Simulation summary

Formula	Symmetry	Case	Method	Remark	Result
4H-SiC	P63mc	As on Si's site next to Mg on Si's site, 4H polytype, charge 0, spin 1/2, on the quasi-cubic site of Si and the quasi-cubic site of Si, about C1 symmetry, nucleus: Si with 4 C at 1.85 to 1.89 Å, 1.85 Å from the atom with the most spin, the higher in isotropic coupling's size of 2 such	PBEsol on HSE06 geometries	-	net spin on the atom (in its Voronoi cell) 0.005 electrons
monoclinic HfO2	-	Lu_Hf–Zr_Hf complex, charge 0, spin 1/2, about C1 symmetry, nucleus: Hf with 7 O at 2.04 to 2.21 Å, 2.21 Å from the atom with the most spin	hybrid DFT (HSE06)	-	net spin on the atom (in its Voronoi cell) -0.012 electrons; net p spin on the atom (in its PAW sphere) -0.001 electrons; net d spin on the atom (in its PAW sphere) -0.012 electrons
c-Si	-	Ga_Si–Se_Si complex, charge 0, spin 1/2, about C3v symmetry, nucleus: Si with 4 Si at 2.36 Å, 5.83 Å from the atom with the most spin, mean of 6 alike	DD-PBE0 on HSE06 geometries	probably depends on the cell's size	net spin on the atom (in its Voronoi cell) 0.008 electrons
ZrHfO4	Pc	Sc_Hf–Ti_Hf complex, polar orthorhombic phase, Hf and Zr in alternate (001) planes, charge 0, spin 1/2, about C1 symmetry, nucleus: Zr with 7 O at 2.02 to 2.29 Å, 2.28 Å from the atom with the most spin	DD-PBE0 on HSE06 geometries	a lower, rearranged state exists	net spin on the atom (in its Voronoi cell) -0.008 electrons